We ran PBEsol on a (0 0 1) slab of V2MoO6 (No. 136) (12.3 Å slab) (remark: doubtful) and found that its work function φ is 4.4 eV.